Computed values

[r2SCAN+rVV10] Ir2Te3S (P63mc): ρ = 9.68 g/cm3, E_compound − E_competing phases = 155 meV per atom, cohesive energy Ec = 4.53 eV atom⁻¹, density of states at the Fermi level = 0.69 per eV per atom
[r2SCAN meta-GGA] OsAl6 (#63): ρ = 5.36 g/cm3, E_compound − E_competing phases = 7 meV per atom, cohesive energy Ec = 4.53 eV atom⁻¹, density of states at the Fermi level = 0.25 per eV per atom
[r2SCAN meta-GGA] GeAs (#148): ρ = 3.25 g/cm3, E_compound − E_competing phases = 27 meV per atom, cohesive energy Ec = 3.41 eV atom⁻¹; vs expt.: GeAs (tetragonal high-pressure phase (distorted NaCl), quenched, I4mm): density 6.1 g/cm³ (X-ray density)
[r2SCAN meta-GGA] Na4Pd2Pt2InGa (#10): ρ = 6.98 g/cm3, E_compound − E_competing phases = 81 meV per atom, cohesive energy Ec = 3.27 eV atom⁻¹, density of states at the Fermi level = 0.33 per eV per atom
[r2SCAN meta-GGA] SrYScHf2N5 (P63mc): ρ = 8.23 g/cm3, E_compound − E_competing phases = 14 meV per atom, cohesive energy Ec = 6.54 eV atom⁻¹, density of states at the Fermi level = 0.14 per eV per atom
[r2SCAN+rVV10] Cs3RbPtTe (Pmn21): ρ = 5.23 g/cm3, cohesive energy Ec = 2.63 eV atom⁻¹
[r2SCAN meta-GGA] Al2Ge2O7 (#2): ρ = 5.18 g/cm3, E_compound − E_competing phases = 33 meV per atom, cohesive energy Ec = 5.64 eV atom⁻¹
[r2SCAN+rVV10] K2C2O4 (#14): ρ = 2.50 g/cm3, cohesive energy Ec = 5.30 eV atom⁻¹
[r2SCAN+rVV10] CsSe3S3 (#15): ρ = 3.56 g/cm3, E_compound − E_competing phases = 40 meV per atom, cohesive energy Ec = 2.94 eV atom⁻¹
[r2SCAN meta-GGA] Mg3In2P4 (P-42c): ρ = 3.33 g/cm3, E_compound − E_competing phases = 136 meV per atom, cohesive energy Ec = 3.10 eV atom⁻¹
[r2SCAN meta-GGA] CaNb2Se4 (#57): ρ = 5.63 g/cm3, E_compound − E_competing phases = 28 meV per atom, cohesive energy Ec = 4.96 eV atom⁻¹
[r2SCAN meta-GGA] Ca2MgPd13Si2 (#160): ρ = 8.56 g/cm3, E_compound − E_competing phases = 69 meV per atom, cohesive energy Ec = 4.37 eV atom⁻¹, density of states at the Fermi level = 0.36 per eV per atom